HfO2 (Pca21), Ti on Hf's site next to interstitial O by DFT (r2SCAN) -> pair binding energy (isolated defects minus complex) for (Ti_Hf-O_i) (q = 0) formed from Ti_Hf (q = 0) + O_i (q = 0) 0.36 eV, pair binding energy (isolated defects minus complex) for (Ti_Hf-O_i) (q = -2) formed from Ti_Hf (q = 0) + O_i (q = -2) 0.19 eV, pair binding energy (isolated defects minus complex) for (Ti_Hf-O_i) (q = -3) formed from Ti_Hf (q = -1) + O_i (q = -2) -0.10 eV, pair binding energy (isolated defects minus complex) for (Ti_Hf-O_i) (q = -4) formed from Ti_Hf (q = -2) + O_i (q = -2) -0.37 eV